Simulation summary

| formula | symmetry | case | method | remark | result |
|---|---|---|---|---|---|
| NbMoSe₂S₂ | P3m1 | neutral S vacancy (VS) (next to 3 Nb), periodic cell with 24 atoms | PBE+D3(BJ) | - | electronic DOS in a window of about ±0.4 eV centered on the Fermi energy 0.305 states/eV per atom |
| (11-20) hexagonal nickel(II) sulfide surface | - | 6.8 Å thick film | PBEsol | - | electronic DOS in a window of about ±0.4 eV centered on the Fermi energy 1.034 states/eV per atom |
| α-GeSe | Pnma | sheet, 1 layer | LDA | doubtful: it includes the strain energy of another functional's geometry | formation energy -0.10 eV atom⁻¹ |
| lanthanum iron antimonide LaFe₄Sb₁₂ | Im-3 | Ru dopant on a Fe site (RuFe), doped with 25% ruthenium | PBEsol | doubtful | electronic DOS in a window of about ±0.4 eV centered on the Fermi energy 0.347 states/eV per atom; spin polarization around the Fermi energy -24.18 % |
| MnB₂ (manganese diboride) | P6/mmm | Ag dopant on a Mn site (AgMn), substitution level 1/8 | LAK | - | electronic DOS in a window of about ±0.4 eV centered on the Fermi energy 0.191 states/eV per atom; spin polarization around the Fermi energy 37.58 %; net spin magnetization integrated over the cell 4.033 Bohr magnetons; maximum local spin moment 3.233 Bohr magnetons |
| GeSi2C2Sn | P3m1 | - | SevenNet-l3i5 (machine-learned potential) | - | K_0 123 GPa |
| TaCo₂Al intermetallic | P4/mmm | (110) slab, 7.9 Å thick film | PBE | doubtful: it includes the strain energy of another functional's geometry | γ_surf 2.47 J m-2 |
| Sc₂Al intermetallic | - | slab model of the (10-10) surface, slab thickness of about 13 Å | PBEsol | - | cell length a 4.849 Å; unit cell dimension b 6.085 Å; mean distance to the closest neighbouring atom 2.848 Å; height difference Δz between the highest and lowest atoms 11.26 Å |
| barium zirconium manganese oxide Ba₂ZrMnO₆ | P4/mmm | - | PBE | not the ground state | crystallographic density D_x 6.327 g/cm^3; mean distance to the closest neighbouring atom 2.159 Å; cell length a 5.712 Å; unit cell dimension c 4.157 Å; avg. distance from Ba to its 12 NNs 2.885 Å |
| TaNbCN | R3m | neutral N vacancy (VN), vs. pure elements, 28 atoms/cell | PET-OMat-S (machine-learned potential) | - | formation enthalpy 1.36 eV |
| Ga2AlBN4 | Pm | - | PBE0@PBE | - | calculated widest band gap in the vicinity of the Fermi level 4.488 eV; calculated occupied-unoccupied gap 4.488 eV |
| barium hafnium oxide Ba₂HfO₄ | I4/mmm | - | PBE | - | cell length a 4.193 Å; unit cell dimension c 13.62 Å; crystallographic density D_x 7.170 g/cm^3; mean distance to the closest neighbouring atom 2.272 Å; shortest interatomic contact 2.097 Å |